DFT results

crystal, system, theory, total IAO charge on the outer water molecules [e]
aqueous [Au(NH2OH)(OH)] complex, "linear, singlet, ligand bound by 1 amine N, protonated at O on N; ligand, in any protonation state: hydroxylamine", ωB97M-V/SMD//B3LYP-D4 with 12 explicit outer waters, -0.04